Compound; Space group; Functional; Result; observed
Cs2PtH3F3; Fmm2; PET-MAD-S 1.6 (machine-learned potential); "modulus of rigidity (Hill average) 7.29 GPa; polycrystalline Young's modulus (Hill) 19.28 GPa; isotropic Poisson ratio (VRH) 0.323; longitudinal wave speed c_L in a polycrystal 2.382 km s⁻¹; aggregate shear-wave velocity V_S 1.218 km s⁻¹; elastic Debye temperature θ_D 150.8 K"; -
β-Sn3N4; P63/m; DFT-PBEsol; "modulus of rigidity (Hill average) 31.49 GPa; polycrystalline Young's modulus (Hill) 86.56 GPa; elastic tensor component C11 143.2 GPa; elastic tensor component C12 108.8 GPa; elastic tensor component C13 71.53 GPa; elastic tensor component C33 257.1 GPa"; Sn3N4 (γ, spinel, Fd-3m): shear modulus 64 GPa (nanoindentation)